Calculated properties

We ran r2SCAN on Zr3Ni4Bi4 (space group I-42m) and found that its density is 9.48 g/cm³, its energy above competing phases is -69 meV/atom and its cohesive energy is 4.50 eV/atom.